Simulation summary

[PET-OMat-S (machine-learned potential)] TaSn2SSe5 [Cm, #8] (remark: doubtful: it includes the strain energy of another functional's geometry): formation energy from the elements = -0.5 eV atom⁻¹
[PBEsol+DMFT] LaIrCoP2 [I-4m2, #119]: maximum dynamically screened moment of a d shell in the paramagnetic state = 0.269 μB, maximum instantaneous local moment of a d shell = 1.402 μB
[r2SCAN+rVV10] Y2Cu2Ga [C2/c, #15]: V/N = 19 Å^3/atom
[DFT (r2SCAN)] Cr2FeGaN [P4/mmm], neutral Fe vacancy, 30-atom cell, from the pure elements (remark: doubtful: the cell may not be fully relaxed): formation energy = -0.4 eV
[r2SCAN+D3(BJ)] KH3Cu2P2O8F2 [C2/m], neutral O vacancy (site 1 of 3), 36-atom cell: total magnetization of the cell = 2 μB, largest single-site spin moment (m_max) = 0.736 μB
[DFT (PBEsol)] Ba4Ag2N (010) [P21/m, #11], 7.7 Å thick layer (remark: doubtful: the cells may differ in a second way, such as a distortion that only some of them made, so their differences needn't come from the stated change): density of states within about 0.2 eV of the Fermi energy = 0.738 states/eV per atom
[optPBE-vdW] SrLaNiO4 [I4mm]: magnetic moment = 0.0 μ_B/atom
[DFT (r2SCAN)] Ag8SeTe3 [P1, #1], neutral silver vacancy (next to 3 Ag and 3 Te), periodic cell with 24 atoms: calculated maximum bandgap in the neighbourhood of the Fermi energy = 0.441 eV, calculated HOMO-LUMO gap = 0.000 eV
[hybrid DFT (HSE06)] K2AuBr4 [P4/mmm, #123], neutral gold vacancy, periodic cell with 28 atoms: density of states within about 0.4 eV of the Fermi energy = 0.148 states/eV per atom
[r2SCAN+rVV10] TiW2NbSe8 [P-6m2], In substituting for W, 25% In: a-axis lattice constant = 3.420 Å, cell parameter along the c axis = 26.09 Å, average distance from the dopant site to its 6 nearest neighbors = 2.704 Å, per-atom volume change ΔV/V_0 = 2.781 %
[MACE-MPA-0 (machine-learned potential)] Sr3MnN3 [P63/m, #176], sulfur substituting for nitrogen, 1 out of 12: substitutional energy = -0.7 eV
[vdW-DF-cx] Pt2Au [I4/mmm], (110) surface, 9.9 Å film: work function Φ = 5.8 eV
[DFT (PBEsol)] Ti4InGeC2 [P-6m2]: V/N = 14 Å^3/atom
[hybrid DFT (HSE06)] Pd5Al6 [C2/m], (110) surface, 11.0 Å film: work function Φ = 4.2 eV
[DFT (PBEsol)] Zr2Au2AlGa [P-4m2, #115]: hole effective mass (harmonic mean over directions) = 0.269 m₀, G_Hill = 55.02 GPa, Hill-averaged Young's modulus = 144.6 GPa, excess enthalpy over a mechanical mixture of F-43m ZrAuGa and F-43m ZrAuAl = -0.117 meV atom⁻¹, Poisson's ratio ν_H in the Hill approximation = 0.314, polycrystalline longitudinal sound velocity = 4.692 km/s
[BEEF-vdW] Sc6IrCo5 (010) [Cmmm, #65], 6.6 Å thick layer (remark: doubtful): magnetic moment = 0.1 μ_B/atom